{"formula": "amorphous Ga2O3", "case": "Ga atom (neighbours O at 1.82, 1.88 and 1.88 Å; nearest metal Ga at 3.15 Å; 1.83 Å from the defect) with the most spin in its sphere at an O vacancy (charge +1; the missing O was bonded to 3 Ga; nearest metals Ga at 1.8 Å, Ga at 1.9 Å, Ga at 2.2 Å, Ga at 3.4 Å and Ga at 3.5 Å)", "xc": "LAK on r2SCAN geometries", "remark": "a learned potential made the glass; this form is never the stable one in HSE06", "net s spin on the atom (in its PAW sphere) [electrons]": 0.130, "net p spin on the atom (in its PAW sphere) [electrons]": 0.116, "net d spin on the atom (in its PAW sphere) [electrons]": 0.005}